| Formula | Functional | Heat of formation [eV atom⁻¹] | measured |
|---|---|---|---|
| B27 titanium monosilicide | BLYP | -0.6 | formation enthalpy -39.2 kcal/mol (298 K) |